Computed values

At the r2SCAN+rVV10 and r2SCAN level, Cu2GaAlTe4 (space group I-42m) shows a conduction-band Fröhlich electron–phonon coupling constant of 0.140, an electron-polaron binding energy E<sub>b</sub> of 4.0 meV, an electron polaron effective mass of 0.20 mₑ, a hole Fröhlich coupling constant of 0.200, a hole polaron binding energy of 5.7 meV and a hole effective mass including the polaron correction of 0.38 mₑ.
At the r²SCAN level, K<sub>3</sub>Pt<sub>2</sub>O<sub>4</sub> (space group Cmcm, no. 63) shows a phonon free energy at 50 K of 47 meV atom⁻¹, a phonon free energy at 100 K of 44 meV atom⁻¹, a phonon free energy at 200 K of 27 meV atom⁻¹, a phonon free energy at 298 K of 2 meV atom⁻¹, a phonon free energy at 600 K of -115 meV atom⁻¹ and a phonon free energy at 1000 K of -327 meV atom⁻¹.
At the HSE06 + spin-orbit coupling level, hole carriers in Pt<sub>3</sub>Ge (space group I4/mcm, no. 140) shows a 900 K Seebeck coefficient when doped to 1e+18 carriers per cubic centimeter of 23 μV/K, a 900 K Seebeck coefficient when doped to 1e+19 carriers per cubic centimeter of 24 μV/K, a 900 K Seebeck coefficient when doped to 1e+20 carriers per cubic centimeter of 34 μV/K and a 900 K Seebeck coefficient when doped to 1e+21 carriers per cubic centimeter of 86 μV/K.
According to HSE, spinel Dy<sub>2</sub>CdS<sub>4</sub> has a high-frequency dielectric constant ε<sub>∞</sub> of 5.35, a refraction index of 2.31, a birefringence of 0.000, a sub-bandgap reflectance of 0.157 and an electronic polarizability of 24.7 Å³ per formula unit.